Task: estimate the DFT-PBEsol result for TlK<sub>2</sub>RbBr<sub>4</sub> [P2/m].
Answer: static dielectric constant κ 8.3

Task: estimate the r2SCAN+rVV10 result for PtAgCu6 [P4/mmm].
Answer: atomic volume 12.5 Å³/atom

Q: What does r2SCAN+SOC give for ZnCuAuZr [F-43m]?
A: The E<sub>f</sub> is -0.39 eV/atom.

Q: What does PET-OMat-S (machine-learned potential) give for ordered In<sub>0.75</sub>Ga<sub>0.25</sub>N [P3m1]?
A: The mean κ<sub>lat</sub> (T = 300 K) is 48.49 W/m·K, the basal-plane (⊥ c) lattice thermal conductivity at T = 300 K is 52.23 W/m·K, the phonon thermal conductivity along the c-axis at 300 K is 41.01 W/m·K and the Tr(κ<sub>L</sub>)/3 at 300 K with zero isotopic mass variance is 49.28 W/m·K.

Q: What does PET-OMAD-S (machine-learned potential) give for GeS<sub>2</sub> [Fdd2] (ε_[010] = -0.8%, uniaxial)?
A: The strain-induced change in total energy is 0.293 meV per atom and the σ<sub>uniaxial</sub> (tensile > 0) is -0.398 GPa.

Task: estimate the r2SCAN+D4 result for GaZn<sub>2</sub>AgS<sub>4</sub> [I-42m].
Answer: CBM effective mass 0.19 m_0

Q: What does DFT-r2SCAN give for In<sub>2</sub>GeO [R-3m]?
A: The calculated energy gap is 0.00 eV.

Q: What does DFT-HSE06 give for NaK<sub>2</sub>H<sub>2</sub>F [Cmcm] (remark: doubtful: it includes the strain energy of another functional's geometry)?
A: The E<sub>f</sub> is -1.05 eV/atom.

Task: estimate the PET-OMat-S (machine-learned potential) result for Pb<sub>3</sub>P<sub>4</sub> [P-43m].
Answer: E<sub>f</sub> 0.37 eV/atom

Q: What does DFT-PBEsol give for CdZn<sub>2</sub>Sc<sub>3</sub> [P4/mmm]?
A: The B<sub>0</sub> is 80 GPa.

Task: estimate the DFT-r2SCAN result for SrNiSn3 [I4mm].
Answer: density of states within about 0.2 eV of the Fermi energy 0.325 states/eV per atom, Drude plasma energy ħω_p averaged over directions 4.288 eV, ab-plane unscreened plasma frequency 4.508 eV, free-carrier plasma energy in the c direction 3.809 eV, bulk resistivity × MFP, directional mean 19.63 10⁻¹⁶ Ω m² and ρλ figure of merit for basal-plane transport 18.20 10⁻¹⁶ Ω m²

Q: What does DFT-r2SCAN give for ZrNbV4 [F-43m] (+1% uniaxial strain along [111])?
A: The density of states within about 0.2 eV of the Fermi energy is 1.801 states/eV per atom, the strain-induced change in total energy is -0.099 meV per atom and the σ<sub>uniaxial</sub> (tensile > 0) is -0.090 GPa.

Q: What does PET-MAD-S 1.6 (machine-learned potential) give for Cu<sub>2</sub>MgBaP<sub>2</sub> [P-3m1]?
A: The lowest zone-centre optic mode frequency (negative when imaginary) is 86.74 cm-1.

Task: estimate the rVV10 result for AlAsGeSe [P3m1] (using the AlAsSiSe cell parameters).
Answer: lowest zone-centre optic mode frequency (negative when imaginary) 58.87 cm-1

Q: What does PET-MAD-S 1.6+D3(BJ) (machine-learned potential) give for BiAgLi<sub>2</sub>F<sub>6</sub> [R3]?
A: The lowest zone-centre optic mode frequency (negative when imaginary) is 72.70 cm-1.

Q: What does DFT-PBEsol give for AlRu<sub>5</sub> [P-62m] (using the Cu<sub>5</sub>Al cell parameters)?
A: The electron-phonon resistivity at 300 K is 28.5 micro-ohm cm.

Task: estimate the SCAN+rVV10 result for Ga<sub>2</sub>La<sub>3</sub> [I4/mmm].
Answer: density of states within about 0.2 eV of the Fermi energy 1.034 states/eV per atom

Q: What does DFT (LDA) give for PdV<sub>5</sub> [Cmmm]?
A: The density of states within about 0.2 eV of the Fermi energy is 0.858 states/eV per atom.

Q: What does HSE06+BSE give for LaH2I [P-3m1]?
A: The n<sub>BSE</sub>(589 nm) is 2.562.

Task: estimate the AFQMC result for Li<sub>3</sub>H<sub>2</sub>F [P-3m1].
Answer: atomization energy per atom 3.123 eV/atom

Task: estimate the MACE-MPA-0 (machine-learned potential) result for Ca4IrRh3Ag2 [Cm].
Answer: polycrystalline transverse sound velocity 1.888 km s⁻¹ and θ<sub>D</sub>^el 225.5 K

Task: estimate the PET-OMat-S (machine-learned potential) result for HgCsSb [R3m] (remark: without LO-TO splitting).
Answer: highest-frequency Γ mode without LO–TO splitting 110 cm-1

Task: estimate the DFT-r2SCAN result for Pt2InF8 [C2/m] (+2% biaxial strain in the (010) plane).
Answer: density of states within about 0.4 eV of the Fermi energy 0.211 states/eV per atom

Task: estimate the DFT (LDA) result for Sc<sub>4</sub>PTe<sub>4</sub> [C2/m].
Answer: density of states within about 0.2 eV of the Fermi energy 0.373 states/eV per atom